Computed values

| Compound | System | Functional | Remark | Result |
|---|---|---|---|---|
| surface reaction NH₃_ads + F_ads → NH₂_ads + HF_ads on Al-terminated Al₃Ta(110) | - | optB88-vdW//rev-vdW-DF2 | not checked against measurements | reaction energy (each species adsorbed separately) 1.08 eV |
| wurtzite ZnO | (0001) film at +1% biaxial strain | r2SCAN+rVV10 | - | effective coordination number of Zn 4.0; mean bond length of Zn 1.974 Å; effective coordination number of O 4.0; mean bond length of O 1.974 Å |
| bare monoclinic ZrO2(-111) | ordered monolayer of the sulfonic acid C18H38O3S (R-SO3H → RSO3* + H*, R = octadecyl, H* on a surface anion), 4.51 molecules per nm², 2 per cell | rev-vdW-DF2 | this kind of calculation missed its lab check; such tilts were far too large | mean tilt of the tails from the surface normal 41 degrees |
| isolated neutral Li–Ta atom pair | lowest-energy spin-unrestricted solution found | scalar-relativistic r2SCAN | - | expectation value of S² (0.125 Å apart) 6.00; expectation value of S² (0.15 Å apart) 6.03; expectation value of S² (0.2 Å apart) 6.03; expectation value of S² (0.25 Å apart) 6.03; expectation value of S² (0.3 Å apart) 6.03; expectation value of S² (0.35 Å apart) 6.03 |